Calculated properties

* AlZrHfYON glass (23.7 at.% Al, 10.5 at.% Zr, 4 at.% Hf, 2 at.% Y, 44.2 at.% O and 15.5 at.% N): DFT (r2SCAN) (remark: a learned potential made the glass) static dielectric constant 14.7
* HfMgON glass (32.8 at.% Hf, 4.9 at.% Mg, 46.1 at.% O and 16.2 at.% N): r2SCAN with HSE06's shift (remark: a learned potential made the glass) calculated Tauc gap 3.75 eV, refractive index at 633 nm 2.264